DFT results

RbCd₂Hg₂As₃ [P-4m2, no. 115]
functional: PBE
volume: 27 Å³ per atom

VSe2 [P-3m1], neutral Cu interstitial, 24-atom cell, Se-rich
functional: MACE-MPA-0 (machine-learned potential)
remark: doubtful: it includes the strain energy of another functional's geometry
defect formation energy: 0.7 eV